At the r²SCAN level, Au<sub>8</sub>Cu<sub>2</sub>Mn (001) (space group C2/m, no. 12) (12.1 Å thick film) shows a surface energy γ of 1.1 J m-2.